At the transition-state theory with Eckart tunneling on PW6B95-D3(BJ)//ωB97X-D3(BJ) level, the gas-phase silylation Rh(hfac)(CO)2 + SiHCl3 → Rh(SiCl3)(CO)2 + Hhfac (Hhfac: hexafluoroacetylacetone (enol), hfac: hexafluoroacetylacetonate) (remark: not checked against measurements) shows a base-10 logarithm of the limiting high-pressure rate constant k∞ in cm³ molecule⁻¹ s⁻¹ at 100 °C of -28.3, a base-10 logarithm of the limiting high-pressure rate constant k∞ in cm³ molecule⁻¹ s⁻¹ at 200 °C of -25.4, a base-10 logarithm of the limiting high-pressure rate constant k∞ in cm³ molecule⁻¹ s⁻¹ at 300 °C of -23.5 and a base-10 logarithm of the limiting high-pressure rate constant k∞ in cm³ molecule⁻¹ s⁻¹ at 400 °C of -22.2. At the HSE06-D3(BJ)//r2SCAN+rVV10 with a ωB97M-V cluster correction level, the etch step (*Ge)2(*GeH)Ge(SH) + HF(g) → (*Ge)2(*GeH)GeF + H2S(g) (HF replacing SH) on Ge(100)-(2×1) surface with one SH and one H per dimer (all SH on the same side of the dimer row) (at the Ge that starts bonded to S at 2.27, Ge at 2.45, Ge at 2.46 and Ge at 2.51 Å, whose 2.27 Å bond breaks, 1.28 nm² cell) (remark: r2SCAN+rVV10 missed its lab check on barriers) shows a barrier height ΔE‡ above the adsorbed pre-reaction complex of 1.33 eV, a barrier height relative to the separated reactants of 0.92 eV and an Ea,rev (from adsorbed products) of 1.04 eV. At the r²SCAN level, an O atom (neighbours Zn at 1.95 Å (which has 4 O), Ga at 1.95 Å (4 O), Zn at 1.97 Å (4 O), Ga at 2.03 Å (4 O); 2.38 Å from the defect) at an O vacancy holding one H (charge -1; as H on metal; the missing O was bonded to 2 Ga and 1 Zn; nearest metals Ga at 1.4 Å, Zn at 1.9 Å, Ga at 2.3 Å, Ga at 3.0 Å and Zn at 3.4 Å) in amorphous InGaZnO4 (remark: such values missed their lab check; a learned potential made the glass; it may ionize in a larger cell; metals trap two of the electrons, and in HSE06 such forms are almost never as stable as charge +1) shows a ¹⁷O quadrupolar coupling constant C_Q of 2.24 MHz and a η (EFG) of 0.51. According to r2SCAN on HSE06 geometries, Sc(Hf) in monoclinic HfO₂ (charge +1, spin 1, about C1 symmetry, nucleus: Sc with 7 O at 2.11 to 2.21 Å, part of the defect, 2.16 Å from the atom with the most spin) (remark: transition-metal guests' couplings missed their lab check; a lower, rearranged state exists) has an isotropic component of the ⁴⁵Sc hyperfine interaction of -13.7 MHz and an anisotropic hyperfine constant b of ⁴⁵Sc (A∥ = a + 2b) of 0.41 MHz.